Ga5AlP3As3 [#6], neutral vacancy on the P sublattice (V_P) (site 1 of 3), simulation box of 24 atoms / r2SCAN (remark: doubtful: the moment doesn't fit the electron count, so bands are partly filled on this k-mesh) / calculated E_LUMO − E_HOMO: 0.000 eV
S [#152], substitutional Br (Br_S), +1.5% biaxial strain in the (0001) plane, 1/24 doping / revPBE / total spin magnetic moment of the cell: 1 Bohr magnetons / maximum spin magnetic moment on a single atom: 0.238 Bohr magnetons
SrPbZrTiO6 [#6] / r2SCAN (remark: doubtful: it includes the strain energy of another functional's geometry) / ΔEf: -3.10 eV per atom
In2Ga6Se5S3 [P3m1] / PBE+D3(BJ) / lattice parameter a: 3.762 Å / c: 31.88 Å
α-Sn [#227], (110)-oriented surface, H-terminated 11.6 Å slab / PBE / calculated band gap: 0.35 eV; vs experimental value: bulk Sn (α, Fd-3m): band gap = 0.0 eV (300 K)
CoNiAl2 [#44], neutral vacancy on the Co sublattice (V_Co) (site 1 of 3), simulation box of 24 atoms / PBE / average outward movement of the atoms coordinating the defect site: -0.054 Å / maximum displacement of a host atom from its unrelaxed position: 0.067 Å
WP [#109], (110)-oriented surface, slab thickness = 4.5 Å / WC (remark: doubtful: it includes the strain energy of another functional's geometry) / surface energy σ: 2.02 J/m²
BiSbSeTe2 [C2/m], sheet, 2 layers / BLYP+D3(BJ) / ionization potential: 4.71 eV
MoS2, two-dimensional structure / revPBE / electron affinity (EA): 4.05 eV
antiperovskite Ca3SnO [#221] / PBE / bulk modulus B: 54 GPa
RuCoSi2 [P21] / PET-OMat-S (machine-learned potential) / isotropic shear modulus μ (Hill approximation): 94.81 GPa / E_Hill: 246.3 GPa
Mn2SbBi [#187] / PBE / near-Fermi-level density of states (DOS, window half-width ≈ 0.2 eV): 0.533 states/eV per atom / mean magnitude of the group velocity on the Fermi surface: 5.158 10⁵ m/s / DOS spin polarization near EF: 2.79 % / maximum spin magnetic moment on a single atom: 3.315 Bohr magnetons
Y2In [#194], (10-10)-oriented surface, slab thickness = 18.5 Å / PBEsol / electron work function: 3.55 eV
TlBiSe2 [#166], (11-20)-oriented surface, slab thickness = 4.3 Å / HSE03 / electron affinity (EA): 3.16 eV
ScGaN2 [#5] / PBE / ΔEf: -0.90 eV per atom
WSSe, two-dimensional structure / HSE06@PBE (remark: doubtful) / ionization potential: 5.95 eV